| Crystal | Symmetry | Case | Theory | Computed height of the onset of absorption above the band gap [eV] | Refractive index at 589 nm | Birefringence at 589 nm |
|---|---|---|---|---|---|---|
| In2Te3 | Cc, monoclinic | gap: G0W0, wavelength: 589, thickness: 500 | an independent-particle absorption spectrum (r2SCAN+rVV10, shifted to G0W0's gap) | 0.16 | 3.64 | 0.162 |
| MoTiO4F2 | P2_1/m, monoclinic | gap: HSE06, wavelength: 589, thickness: 500 | an independent-particle absorption spectrum (r2SCAN+rVV10, shifted to HSE06's gap) | 0.28 | 2.22 | 0.210 |